crystal & system & theory & remark & result \\
\hline
beta-Ga$_{2}$O$_{3}$ (010) (clean surface) & surface Ga atom (bonded to 3 O, and to F of the adsorbate; 0.1 Å below the adsorbate-free surface's top heavy atom; one of 3 alike) beside reacted NF3 (split into NO (with O from the slab, with no bond to the surface) and 3 × F (on Ga)), areal coverage of 0.73 per square nanometer & HSE06 ΔSCF on r2SCAN+rVV10 geometries & its lab check passed, but had no case like this; the surface is metastable, as it has a lower form; other products may be lower & Ga 2p3/2 relative binding energy (substrate line set to zero) 0.42 eV \\
bare In0.5Ga0.5As(110) & surface Ga atom (bonded to 3 As, and to P of the adsorbate; 0.6 Å below the adsorbate-free surface's top heavy atom) beside intact adsorbed PH3, coverage 0.69 per nm² & HSE06 ΔSCF on r2SCAN+rVV10 geometries & its lab check passed, but had no case like this; the alloy is an ordered stand-in & Ga 2p3/2 relative binding energy (substrate line set to zero) 0.07 eV \\
bare a-Al$_{2}$O$_{3}$ & Ga atom (in C2H6Ga; bonded to 2 C, and to 2 O of the surface) of reacted GaMe3 (split into C2H6Ga (on O) and CH3 (on Al)), areal coverage of 0.90 per square nanometer & HSE06 ΔSCF on r2SCAN+rVV10 geometries & not checked against measurements; one small patch, and a learned potential made the glass; other products may be lower & ΔBE(Ga 2p3/2) relative to Ga bonded to 3 C in GaMe3(g) -0.22 eV \\
ZrO$_{2}$(-111) (monoclinic, hydroxylated, bridging OH at 4.5 nm⁻²) & Ga atom (bonded to 3 C, and to O of the surface) of intact adsorbed GaEt3, areal coverage of 0.75 per square nanometer & r2SCAN ΔSCF on r2SCAN+rVV10 geometries & not checked against measurements; a bond of the surface opens & Ga 2p3/2 CLS relative to gas-phase GaEt3 reference (Ga bonded to 3 C) -2.15 eV; initial-state part of the Ga 2p3/2 shift (relative to Ga bonded to 3 C in gaseous GaEt3) -1.01 eV; final-state (screening) part of the Ga 2p3/2 shift (relative to Ga bonded to 3 C in gaseous GaEt3) -1.14 eV \\
amorphous InGaZnO$_{4}$ with 6.9 OH groups/nm² & surface Ga atom (bonded to 4 O, and to N of the adsorbate; 0.9 Å below the adsorbate-free surface's top heavy atom) beside the adsorbed product of the step O-W(NtBu)2(NMe2)* + H2O → O-W(NtBu)2(OH)* + HNMe2 (earlier: W(NtBu)2(NMe2)2 binds at O-H and loses NMe2 as HNMe2), areal coverage of 0.86 per square nanometer & HSE06 ΔSCF on r2SCAN+rVV10 geometries & its lab check passed, but had no case like this; one small patch, and a learned potential made the glass; the surface is metastable, as it has a lower form; the product may have lower forms & Ga 2p3/2 relative binding energy (substrate line set to zero) 0.08 eV \\
clean (10-10) surface of GaN & surface Ga atom (bonded to 3 N, and to Cl of the adsorbate; 0.1 Å below the adsorbate-free surface's top heavy atom; one of 2 alike) beside reacted Si2Cl6 (split into Cl4Si2 (on Ga and N) and 2 × Cl (on Ga)), areal coverage of 1.01 per square nanometer & PBEsol ΔSCF on r2SCAN+rVV10 geometries & its lab check passed, but had no case like this; other products may be lower & Ga 2p3/2 relative binding energy (substrate line set to zero) 1.13 eV \\
hydroxylated wurtzite ZnO(10-10) with 3.0 on-top OH, 3.0 μ-OH and 3.0 H$_{2}$O per square nanometre & Ga atom (in C2H6Ga; bonded to 2 C, and to 2 O of the surface) of the adsorbed product of the step O-H* + GaMe3 → O-GaMe2* + CH4, areal coverage of 0.75 per square nanometer & HSE06 ΔSCF on r2SCAN+rVV10 geometries & not checked against measurements; the product may have lower forms & ΔBE(Ga 2p3/2) relative to Ga bonded to 3 C in GaMe3(g) -1.31 eV \\
clean (110) surface of GaAs & surface Ga atom (bonded to 3 As, and to O of the adsorbate; 0.2 Å below the adsorbate-free surface's top heavy atom) beside the adsorbed product of the step H2O → OH* + H* (H2O dissociates at a bond to H), areal coverage of 0.74 per square nanometer & r2SCAN ΔSCF on r2SCAN+rVV10 geometries & its lab check passed, but had no case like this; the product may have lower forms & Ga 2p3/2 relative binding energy (substrate line set to zero) -0.22 eV; initial-state component of the Ga 2p3/2 binding energy shift with respect to the substrate line -0.74 eV; final-state contribution to the Ga 2p3/2 core-level shift relative to the substrate peak 0.52 eV \\
hydroxylated rutile SnO$_{2}$(110) slab, 4.7 terminal OH and 4.7 μ-OH per nm² & Ga atom (in C2H6GaO; bonded to O and C, and to 2 O of the surface) of the adsorbed product of the step O-GaEt2* + H2O → O-GaEt(OH)* + C2H6 (earlier: GaEt3 binds at O-H and loses Et as C2H6), areal coverage of 0.78 per square nanometer & HSE06 ΔSCF on r2SCAN+rVV10 geometries & not checked against measurements; the product may have lower forms & Ga 2p3/2 CLS relative to gas-phase GaEt3 reference (Ga bonded to 3 C) 0.03 eV \\